HSE06+D3(BJ) run on C28H16N2 (C2/c), +2.4% shear strain between [010] and [001] finished: calculated smallest direct gap = 2.226 eV, energy relative to the unstrained cell = 0.031 meV/atom, shear stress = 0.038 GPa
SCAN+rVV10 run on Al3AuO6 (P-1), at 2 GPa finished: calculated smallest direct gap = 2.271 eV
HSE06 run on stannite copper cadmium tin selenide, shear strain of +2.25% between the [100] and [001] directions finished: calculated smallest direct gap = 0.599 eV; vs lab value: unstrained Cu2CdSnSe4 (I-42m): band gap = 0.9 eV
r2SCAN+rVV10 run on Cd3Se4TeZn2 (R3m, rhombohedral) finished: calculated smallest direct gap = 0.268 eV
HISS run on C10H8As3O6Nb (C2, monoclinic) finished: calculated smallest direct gap = 2.777 eV, hole mass (harmonic mean over directions) = 2.541 m_e
HSE06+D3(BJ) run on C12H32N2S9 (C2, monoclinic) finished: calculated smallest direct gap = 3.211 eV
PBEsol run on Al7Sb5As2 (R3m) finished: calculated smallest direct gap = 0.471 eV
LDA run on LiScBi2O6 (R3) finished: calculated smallest direct gap = 0.826 eV
HSE06 run on AgAlO8S2 (C2/m, monoclinic) finished: calculated smallest direct gap = 5.869 eV, median energy of the optical transitions = 14.68 eV
HISS run on C12H4F4I2O2 (P-1) finished: calculated smallest direct gap = 2.554 eV
HSE06 run on AuCdKS2 (P2/c, monoclinic) finished: calculated smallest direct gap = 3.481 eV, hole mass (harmonic mean over directions) = 0.911 m_e
HSE06@PBE run on CdF8Mg3 (Cmmm, orthorhombic), under biaxial strain of -1.5% in the (100) plane finished: calculated smallest direct gap = 7.506 eV
PBEsol run on cadmium indate (P-42m, tetragonal) finished: calculated smallest direct gap = 0.704 eV
PBEsol run on aluminum arsenate (C2221, orthorhombic), under biaxial strain of -3% in the (001) plane finished: calculated smallest direct gap = 3.959 eV
LDA run on C4H9NO2Se (P-1) finished: calculated smallest direct gap = 3.749 eV
M11 run on Ba2HfSTe2Se (Immm), +1.6% biaxial strain in the (010) plane, other dimensions held finished: calculated smallest direct gap = 5.464 eV